DFT results

Compound & Symmetry & Functional & E$_{mix}$ (ref. Co$_{2}$FeSi and Co$_{2}$FeGe, both Fm$\bar{3}$m) [meV atom⁻¹] \\
\hline
Co8Fe4Si3Ge & Pm-3m & PBEsol & 1.619 \\